Task: estimate the DFT-r2SCAN result for Ga incorporated on the Sn sublattice complexed with Ga incorporated on the Sn sublattice in rutile SnO<sub>2</sub> [P4<sub>2</sub>/mnm] (lowest-energy structure taken separately for each charge) (remark: the pair may not be bound; not checked against measurements).
Answer: lowest principal value of the elastic dipole (positive if it expands the crystal) (charge -2, Fermi level at the valence band top) -15.2 eV, middle principal value of the elastic dipole (positive if it expands the crystal) (charge -2, Fermi level at the valence band top) -8.6 eV and highest principal value of the elastic dipole (positive if it expands the crystal) (charge -2, Fermi level at the valence band top) -8.4 eV

Task: estimate the DFT-HSE06 result for Rh incorporated on the Mg sublattice in MgO [Fm-3m] (lowest-energy structure taken separately for each charge) (remark: the supercell may bias an open shell's anisotropy; not checked against measurements).
Answer: lowest principal value of the elastic dipole (positive if it expands the crystal) (charge 0) 1.3 eV, middle principal value of the elastic dipole (positive if it expands the crystal) (charge 0) 1.3 eV and highest principal value of the elastic dipole (positive if it expands the crystal) (charge 0) 8.9 eV

Q: What does DD-r2SCAN give for Mg incorporated on the Al sublattice complexed with a missing Al atom in rhombohedral perovskite LaAlO<sub>3</sub> (lowest-energy structure taken separately for each charge) (remark: rough, as the host's stress is far from linear; not checked against measurements)?
A: The lowest principal value of the elastic dipole (positive if it expands the crystal) (charge -2, Fermi level at the valence band top) is 2.9 eV, the middle principal value of the elastic dipole (positive if it expands the crystal) (charge -2, Fermi level at the valence band top) is 21.3 eV and the highest principal value of the elastic dipole (positive if it expands the crystal) (charge -2, Fermi level at the valence band top) is 25.7 eV.

Q: What does DD-r2SCAN give for Cl on C's site next to Mg on Si's site in 4H-SiC [P63mc] (in its lowest form at each charge) (remark: not checked against measurements)?
A: The lowest principal value of the elastic dipole (positive if it expands the crystal) (charge -1, Fermi level at the valence band top) is 19.5 eV, the middle principal value of the elastic dipole (positive if it expands the crystal) (charge -1, Fermi level at the valence band top) is 28.0 eV and the highest principal value of the elastic dipole (positive if it expands the crystal) (charge -1, Fermi level at the valence band top) is 30.9 eV.

Q: What does HSEsol give for In incorporated on the Hf sublattice complexed with H in an interstitial position in baddeleyite-type HfO<sub>2</sub> (lowest-energy structure taken separately for each charge) (remark: not checked against measurements)?
A: The lowest principal value of the elastic dipole (positive if it expands the crystal) (charge 0) is 2.2 eV, the middle principal value of the elastic dipole (positive if it expands the crystal) (charge 0) is 4.9 eV and the highest principal value of the elastic dipole (positive if it expands the crystal) (charge 0) is 8.0 eV.

Task: estimate the DD-r2SCAN result for Ge on Al's site next to Zr on Al's site in α-Al2O3 [R-3c] (in its lowest form at each charge) (remark: not checked against measurements).
Answer: lowest principal value of the elastic dipole (positive if it expands the crystal) (charge -2, Fermi level at the valence band top) 17.4 eV, middle principal value of the elastic dipole (positive if it expands the crystal) (charge -2, Fermi level at the valence band top) 65.9 eV and highest principal value of the elastic dipole (positive if it expands the crystal) (charge -2, Fermi level at the valence band top) 65.9 eV

Q: What does DD-r2SCAN give for Al incorporated on the Si sublattice complexed with an O-on-N antisite in sinoite (Si<sub>2</sub>N<sub>2</sub>O) (lowest-energy structure taken separately for each charge) (remark: not checked against measurements)?
A: The lowest principal value of the elastic dipole (positive if it expands the crystal) (charge 0) is 0.2 eV, the middle principal value of the elastic dipole (positive if it expands the crystal) (charge 0) is 2.8 eV and the highest principal value of the elastic dipole (positive if it expands the crystal) (charge 0) is 5.8 eV.

Task: estimate the DD-r2SCAN result for Sc on Ga's site next to a vacancy of N in wurtzite GaN [P63mc] (in its lowest form at each charge) (remark: not checked against measurements).
Answer: lowest principal value of the elastic dipole (positive if it expands the crystal) (charge +1, Fermi level at the valence band top) -1.1 eV, middle principal value of the elastic dipole (positive if it expands the crystal) (charge +1, Fermi level at the valence band top) 4.4 eV and highest principal value of the elastic dipole (positive if it expands the crystal) (charge +1, Fermi level at the valence band top) 8.4 eV

Q: What does DFT-r2SCAN give for O on C's site next to S on C's site in C [Fd-3m] (in its lowest form at each charge)?
A: The lowest principal value of the elastic dipole (positive if it expands the crystal) (charge +2, Fermi level at the valence band top) is 20.4 eV, the middle principal value of the elastic dipole (positive if it expands the crystal) (charge +2, Fermi level at the valence band top) is 20.4 eV and the highest principal value of the elastic dipole (positive if it expands the crystal) (charge +2, Fermi level at the valence band top) is 48.3 eV.

Q: What does DFT-r2SCAN give for Be incorporated on the Al sublattice complexed with a missing As atom in cubic AlAs (lowest-energy structure taken separately for each charge) (remark: not checked against measurements)?
A: The lowest principal value of the elastic dipole (positive if it expands the crystal) (charge +2, Fermi level at the valence band top) is 2.8 eV, the middle principal value of the elastic dipole (positive if it expands the crystal) (charge +2, Fermi level at the valence band top) is 2.8 eV and the highest principal value of the elastic dipole (positive if it expands the crystal) (charge +2, Fermi level at the valence band top) is 4.0 eV.

Q: What does HSEsol give for Sc incorporated on the Zr sublattice complexed with Ta incorporated on the Zr sublattice in monoclinic ZrO<sub>2</sub> [P2<sub>1</sub>/c] (lowest-energy structure taken separately for each charge) (remark: the supercell may bias an open shell's anisotropy; not checked against measurements)?
A: The lowest principal value of the elastic dipole (positive if it expands the crystal) (charge +1, Fermi level at the valence band top) is -10.7 eV, the middle principal value of the elastic dipole (positive if it expands the crystal) (charge +1, Fermi level at the valence band top) is -6.6 eV and the highest principal value of the elastic dipole (positive if it expands the crystal) (charge +1, Fermi level at the valence band top) is -4.3 eV.

Task: estimate the DD-r2SCAN result for Pt at a substitutional site complexed with C in an interstitial position in diamond cubic Si (lowest-energy structure taken separately for each charge).
Answer: lowest principal value of the elastic dipole (positive if it expands the crystal) (charge -1, Fermi level at the valence band top) -10.2 eV, middle principal value of the elastic dipole (positive if it expands the crystal) (charge -1, Fermi level at the valence band top) -6.3 eV and highest principal value of the elastic dipole (positive if it expands the crystal) (charge -1, Fermi level at the valence band top) 17.8 eV

Task: estimate the DFT-HSE06 result for O incorporated on the P sublattice complexed with Sn incorporated on the In sublattice in zinc blende InP [F-43m] (lowest-energy structure taken separately for each charge) (remark: the pair may not be bound).
Answer: lowest principal value of the elastic dipole (positive if it expands the crystal) (charge +2, Fermi level at the valence band top) -6.0 eV, middle principal value of the elastic dipole (positive if it expands the crystal) (charge +2, Fermi level at the valence band top) -5.5 eV and highest principal value of the elastic dipole (positive if it expands the crystal) (charge +2, Fermi level at the valence band top) 2.6 eV

Q: What does DFT-r2SCAN give for Al incorporated on the Ge sublattice complexed with F incorporated on the O sublattice in α-quartz GeO<sub>2</sub> [P3<sub>1</sub>21] (lowest-energy structure taken separately for each charge) (remark: not checked against measurements)?
A: The lowest principal value of the elastic dipole (positive if it expands the crystal) (charge 0) is -0.6 eV, the middle principal value of the elastic dipole (positive if it expands the crystal) (charge 0) is 0.5 eV and the highest principal value of the elastic dipole (positive if it expands the crystal) (charge 0) is 3.0 eV.

Task: estimate the DD-r2SCAN result for Si incorporated on the Al sublattice complexed with Ti incorporated on the Al sublattice in wurtzite AlN [P6<sub>3</sub>mc] (lowest-energy structure taken separately for each charge) (remark: not checked against measurements).
Answer: lowest principal value of the elastic dipole (positive if it expands the crystal) (charge -1, Fermi level at the valence band top) -1.8 eV, middle principal value of the elastic dipole (positive if it expands the crystal) (charge -1, Fermi level at the valence band top) 12.3 eV and highest principal value of the elastic dipole (positive if it expands the crystal) (charge -1, Fermi level at the valence band top) 15.4 eV

Task: estimate the DFT-PBEsol result for Pt in an interstitial position in cubic Sc<sub>2</sub>O<sub>3</sub> [Ia-3] (at the energy minimum of the migration path) (remark: a rival form or path lies close; not checked against measurements).
Answer: lowest principal value of the elastic dipole (positive if it expands the crystal) (charge +2, Fermi level at the valence band top) 7.2 eV, middle principal value of the elastic dipole (positive if it expands the crystal) (charge +2, Fermi level at the valence band top) 12.2 eV and highest principal value of the elastic dipole (positive if it expands the crystal) (charge +2, Fermi level at the valence band top) 29.3 eV

Q: What does DFT-HSE06 give for C incorporated on the O sublattice complexed with Ga incorporated on the Si sublattice in α-quartz SiO<sub>2</sub> (lowest-energy structure taken separately for each charge) (remark: the supercell may bias an open shell's anisotropy; not checked against measurements)?
A: The lowest principal value of the elastic dipole (positive if it expands the crystal) (charge -1, Fermi level at the valence band top) is 0.7 eV, the middle principal value of the elastic dipole (positive if it expands the crystal) (charge -1, Fermi level at the valence band top) is 3.5 eV and the highest principal value of the elastic dipole (positive if it expands the crystal) (charge -1, Fermi level at the valence band top) is 9.2 eV.

Task: estimate the DFT-HSE06 result for La incorporated on the Zr sublattice complexed with Y incorporated on the Zr sublattice in zircon-type ZrSiO<sub>4</sub> (lowest-energy structure taken separately for each charge) (remark: the supercell may bias an open shell's anisotropy; not checked against measurements).
Answer: lowest principal value of the elastic dipole (positive if it expands the crystal) (charge 0) 33.6 eV, middle principal value of the elastic dipole (positive if it expands the crystal) (charge 0) 35.2 eV and highest principal value of the elastic dipole (positive if it expands the crystal) (charge 0) 46.8 eV

Task: estimate the DFT-r2SCAN result for Ti on Ta's site next to a vacancy of Ta in Ta [Im-3m] (in the lowest form on its migration path) (remark: a rival form or path lies close; the same calculation in PBEsol missed its lab check).
Answer: lowest principal value of the elastic dipole (positive if it expands the crystal) -12.0 eV, middle principal value of the elastic dipole (positive if it expands the crystal) -10.8 eV and highest principal value of the elastic dipole (positive if it expands the crystal) -10.8 eV

Task: estimate the DD-r2SCAN result for Ta incorporated on the Hf sublattice complexed with a missing O atom in HfZrO<sub>4</sub> [Pc] (ordered alloy, lowest-energy configuration for each charge state) (remark: not checked against measurements).
Answer: lowest principal value of the elastic dipole (positive if it expands the crystal) (charge +3, Fermi level at the valence band top) -9.9 eV, middle principal value of the elastic dipole (positive if it expands the crystal) (charge +3, Fermi level at the valence band top) 0.2 eV and highest principal value of the elastic dipole (positive if it expands the crystal) (charge +3, Fermi level at the valence band top) 8.1 eV

Task: estimate the DFT-HSE06 result for Mg incorporated on the Ga sublattice complexed with O incorporated on the As sublattice in zinc blende GaAs (lowest-energy structure taken separately for each charge).
Answer: lowest principal value of the elastic dipole (positive if it expands the crystal) (charge -1, Fermi level at the valence band top) -9.8 eV, middle principal value of the elastic dipole (positive if it expands the crystal) (charge -1, Fermi level at the valence band top) -8.8 eV and highest principal value of the elastic dipole (positive if it expands the crystal) (charge -1, Fermi level at the valence band top) 1.4 eV

Task: estimate the DFT-r2SCAN result for Ga incorporated on the In sublattice complexed with Mo incorporated on the In sublattice in bixbyite In<sub>2</sub>O<sub>3</sub> [Ia-3] (lowest-energy structure taken separately for each charge) (remark: not checked against measurements).
Answer: lowest principal value of the elastic dipole (positive if it expands the crystal) (charge +3, Fermi level at the valence band top) -9.2 eV, middle principal value of the elastic dipole (positive if it expands the crystal) (charge +3, Fermi level at the valence band top) -5.8 eV and highest principal value of the elastic dipole (positive if it expands the crystal) (charge +3, Fermi level at the valence band top) -3.2 eV

Task: estimate the DFT-r2SCAN result for S incorporated on the O sublattice complexed with a missing O atom in beta-Ga<sub>2</sub>O<sub>3</sub> (lowest-energy structure taken separately for each charge) (remark: not checked against measurements).
Answer: lowest principal value of the elastic dipole (positive if it expands the crystal) (charge +2, Fermi level at the valence band top) 10.9 eV, middle principal value of the elastic dipole (positive if it expands the crystal) (charge +2, Fermi level at the valence band top) 18.7 eV and highest principal value of the elastic dipole (positive if it expands the crystal) (charge +2, Fermi level at the valence band top) 25.2 eV

Q: What does DFT-HSE06 give for As on Se's site in zinc-blende ZnSe [F-43m] (in its lowest form at each charge) (remark: the spin is unsure; not checked against measurements)?
A: The lowest principal value of the elastic dipole (positive if it expands the crystal) (charge +1, Fermi level at the valence band top) is 3.0 eV, the middle principal value of the elastic dipole (positive if it expands the crystal) (charge +1, Fermi level at the valence band top) is 8.8 eV and the highest principal value of the elastic dipole (positive if it expands the crystal) (charge +1, Fermi level at the valence band top) is 11.4 eV.